First-principles data

Calculations on orthorhombic CsMg₃ZnPAs₂ [Pmm2, orthorhombic] with DFT-PBEsol yield a formation energy of -0.57 eV per atom.

Calculations on trigonal ZrTa₂Se₄Te₂ [P3m1, trigonal] with r²SCAN+rVV10 yield a formation energy of -0.91 eV per atom.

With TM, we obtain for rhombohedral InB₄N₃P₂ [R3m, rhombohedral] (remark: doubtful: it includes the strain energy of another functional's geometry) a formation energy of -0.08 eV per atom.

With DFT (r2SCAN), we obtain for Sr5Bi2OTe [P4/mmm] a formation energy of -1.77 eV per atom.